Computed values

According to LDA, MgZn$_{4}$SeS$_{4}$ (space group Cm) has a mean electron mass of 0.16 electron masses. At the HSE06 level, CsLiSeO4 (space group F-43m) shows a mean electron mass of 0.57 electron masses. According to HSE06, a sheet of AgCrP2S6 (space group P2/c) (1 layer) (remark: not the ground state) has a mean electron mass of 1.05 electron masses. At the PBEsol level, SnCd$_{3}$Se$_{4}$ (space group I$\bar{4}$2m) shows a mean electron mass of 0.30 electron masses. At the optB88-vdW level, Hf2PtS3Se3 (space group Cm) (remark: doubtful) shows a mean electron mass of 0.48 electron masses. According to PBEsol+D3(BJ), a sheet of CdCl2 (space group R-3m) (2 layers) has a mean electron mass of 0.88 electron masses. At the HSE06 level, InGeBr3 (space group R-3) (remark: doubtful) shows a mean electron mass of 0.49 electron masses. According to PBEsol, Sr$_{2}$Cu$_{2}$SSeF$_{2}$ (space group P4mm) has a mean electron mass of 0.28 electron masses. At the r2SCAN level, CsPbCl$_{2}$Br (space group P4/mbm) shows a mean electron mass of 0.26 electron masses. At the r2SCAN level, Cs2TlH3F6 (space group C2/m) (remark: doubtful) shows a mean electron mass of 1.97 electron masses. At the PBEsol level, ZnIn$_{4}$P$_{4}$S (space group R3m) shows a mean electron mass of 0.06 electron masses. At the HISS level, FrKI$_{2}$ (space group R$\bar{3}$m) shows a mean electron mass of 0.34 electron masses.